Simulation summary

a C dangling bond (backed by three Si, a C adatom over a second-layer C) with added F near the interface of nitrided SiO2 on the polar faces of 4H-SiC, 0.4 Å into the amorphous SiO2 from interface 1, the Si face, (0001), of 4H-SiC against nitrided SiO2; HSE06 (remark: one site in one model; one charge is only metastable; a lower structure may be missing; this method missed its lab check); ε(+2/0) − E$_{VBM}$, 4H-SiC: -0.04 eV; ε(+1/0) − E$_{VBM}$, 4H-SiC: -1.17 eV
C_i near the Al$_{2}$O$_{3}$/4H-SiC(0001) interface, 4.0 Å into the amorphous Al2O3 from interface 2, the C face, (000-1), of 4H-SiC against Al2O3, bonded to 1 Al + 2 O at charge +2, bonded to 5 Al at charge -4; HISS (remark: one site in one model; includes a wider rearrangement of the stack; its depth differs with its charge; the same calculation in HSE06 missed its lab check); ε(0/-3) − E$_{VBM}$, 4H-SiC: 2.80 eV